DFT results

IrAuGe2 (Pmn2_1) was studied in DFT (PBEsol), where its E_form equals -0.14 eV atom⁻¹.
Within rev-vdW-DF2, SbBN2 (P-6m2) is found to have an E_form of 1.39 eV atom⁻¹.
Pb3Sn2O7 (I4/mmm) was studied in SevenNet-l3i5 (machine-learned potential), where its E_form equals -1.29 eV atom⁻¹.
Within PET-OMAD-S (machine-learned potential), Pb6S5Se (P-3m1) is found to have an E_form of -0.55 eV atom⁻¹.
Within DFT (PBEsol), KAg4In6 (P-6m2) is found to have an E_form of -0.10 eV atom⁻¹.
Within DFT (r2SCAN), Cd2HgSeTe2 (P3m1) (remark: doubtful: it includes the strain energy of another functional's geometry) is found to have an E_form of -0.48 eV atom⁻¹.
TiSiO4 (Cmmm) was studied in DFT (PBEsol) (remark: doubtful: it includes the strain energy of another functional's geometry), where its E_form equals -2.91 eV atom⁻¹.
Within MACE-MPA-0 (machine-learned potential), ordered Cd0.5Hg0.5S0.5Te0.5 (R3m) is found to have an E_form of -0.30 eV atom⁻¹.
Ag3Sn (Fm-3m) was studied in DFT (PBEsol), where its E_form equals -0.01 eV atom⁻¹. In the lab, Ag3Sn (ε, Pmmn) shows a formation enthalpy of -16.7 kJ/mol (298 K, nominal composition Ag0.744Sn0.256, tin solution calorimetry).
Within DFT (PBE), MgAg5P (P4/mmm) (remark: doubtful: it includes the strain energy of another functional's geometry) is found to have an E_form of 0.01 eV atom⁻¹.
Within AM05, TiAl (R-3m) is found to have an E_form of -0.19 eV atom⁻¹. As measured, TiAl (P4/mmm) has a formation enthalpy of -72.4 kJ/mol (from fcc Al and alpha-Ti).
Li2TiMoO6 (R-3) was studied in DFT (PBE) (remark: doubtful: it includes the strain energy of another functional's geometry), where its E_form equals -2.30 eV atom⁻¹.
ordered Hf0.25Zr0.75Si (Pm) was studied in DFT (PBEsol), where its E_form equals -0.99 eV atom⁻¹.
Ga2AlSbAs2 (P3m1) was studied in DFT (PBEsol), where its E_form equals -0.22 eV atom⁻¹.
Within DFT (r2SCAN), AgCu3Ni2Sn2 (Pm) is found to have an E_form of 0.04 eV atom⁻¹.
Within PBEsol+D3(BJ), Cd4MgSe5 (I-4m2) is found to have an E_form of -0.63 eV atom⁻¹.